[r2SCAN shifted to the HSE06 gap] Na3ScU2N6 (C2/m): refractive index at 589 nm (perpendicular to the ab plane) = 2.27, refractive index at 589 nm (along b) = 2.88, refractive index at 589 nm (along a) = 2.89
[r2SCAN shifted to the HSE06 gap] BaIrO4 (P-1): refractive index at 589 nm (at 24° from a) = 2.23, refractive index at 589 nm (nearly perpendicular to the ac plane) = 2.48, refractive index at 589 nm (at 44° from c) = 3.00
[r2SCAN shifted to the HSE06 gap] Li3IO4 (Pmn21): refractive index at 589 nm (along a) = 1.95, refractive index at 589 nm (along b) = 1.96, refractive index at 589 nm (along c) = 1.73
[r2SCAN+rVV10 shifted to the HSE06 gap] C10H16MnO9S (P21): refractive index at 589 nm (at 45° from c) = 1.60, refractive index at 589 nm (along b) = 1.74, refractive index at 589 nm (at 40° from a) = 1.76
[r2SCAN shifted to the HSE06 gap] Nb12O29(SeO4) (C2): refractive index at 589 nm (at 20° from a) = 2.23, refractive index at 589 nm (along b) = 2.23, refractive index at 589 nm (at 54° from c) = 2.27
[r2SCAN+U shifted to the HSE06 gap] Mg3FeSi2O8 (Pmc21): refractive index at 589 nm (along a) = 1.70, refractive index at 589 nm (along b) = 1.72, refractive index at 589 nm (along c) = 1.70
[r2SCAN+rVV10 shifted to the HSE06 gap] Cs5In(P2Se6)2 (P42/m): refractive index at 589 nm (across c) = 2.39, refractive index at 589 nm (along c) = 2.44
[r2SCAN+rVV10 shifted to the HSE06 gap] K2DyBiSe4 (P2/m): refractive index at 589 nm (nearly perpendicular to the ab plane) = 2.64, refractive index at 589 nm (at 5° from a) = 2.98, refractive index at 589 nm (along b) = 3.00
[r2SCAN shifted to the HSE06 gap] Sr3Te4O11 (P-1): refractive index at 589 nm (at 44° from c) = 1.93, refractive index at 589 nm (at 38° from b) = 2.00, refractive index at 589 nm (at 49° from a) = 2.06
[r2SCAN+rVV10 shifted to the HSE06 gap] RbKMg2Bi2 (P4mm): refractive index at 589 nm (across c) = 3.60, refractive index at 589 nm (along c) = 3.49
[r2SCAN shifted to the HSE06 gap] RbLaCu2F8 (I422): refractive index at 589 nm (across c) = 1.49, refractive index at 589 nm (along c) = 1.51
[r2SCAN+rVV10 shifted to the HSE06 gap] BaCuScTe3 (P21/m): refractive index at 589 nm (at 36° from c) = 3.17, refractive index at 589 nm (along b) = 3.83, refractive index at 589 nm (at 52° from a) = 4.16
[r2SCAN shifted to the HSE06 gap] Cu4HfS4 (I-42m): refractive index at 589 nm (across c) = 2.86, refractive index at 589 nm (along c) = 2.83
[r2SCAN+rVV10 shifted to the HSE06 gap] RbUI2Br8 (P-1): refractive index at 589 nm (at 19° from a) = 2.00, refractive index at 589 nm (at 47° from c) = 2.06, refractive index at 589 nm (at 34° from b) = 2.80
[r2SCAN+rVV10 shifted to the HSE06 gap] KBe2ScCl8 (R-3): refractive index at 589 nm (across c) = 1.80, refractive index at 589 nm (along c) = 1.81
[r2SCAN shifted to the HSE06 gap] Na2NpHfN4 (P2/m): refractive index at 589 nm (nearly perpendicular to the ab plane) = 2.29, refractive index at 589 nm (along b) = 2.99, refractive index at 589 nm (at 3° from a) = 3.20